Simulation summary

SCAN predicts that Mg₂PtGaO₆ (space group No. 146) has a density of states within about 0.2 eV of the Fermi level of 0.501 states/eV per atom.

vdW-DF-cx predicts that NaIrS₂ (space group No. 164) has a bulk modulus of 78 GPa.

HSE06 gives Cs2RbTl3I6 (space group C2/m) (-2.4% biaxial strain in the (001) plane) a calculated smallest direct gap of 3.960 eV, an energy relative to the unstrained cell of 1.845 meV/atom and a mean in-plane stress, positive in tension of -0.327 GPa.

HSE06 gives CaMnO₂ (space group No. 123) (udud magnetic order) a calculated band gap of 0.0 eV.

PBEsol gives RbKLiP (space group No. 186) (remark: doubtful: the gap is so narrow that the bands may be inverted) an electron effective mass of 0.14 m_e.

r2SCAN+D3(BJ) predicts that N₂O (space group No. 62) (remark: doubtful) has a hole mass (harmonic mean over directions) of 7.226 m_e.

OFR2 predicts that Mn₂HfZr₂S₈ (space group No. 12) has a magnetic moment of 0.8 μB/atom.

r2SCAN+SOC gives L21 MnCo₂Sn a density of states within about 0.2 eV of the Fermi level of 0.454 states/eV per atom, a largest spin moment on one atom of 3.459 μB and a largest orbital moment on one atom, in size of 0.028 μB. Experimentally, it has an ordered moment of 4 μB (L2_1, for Mn).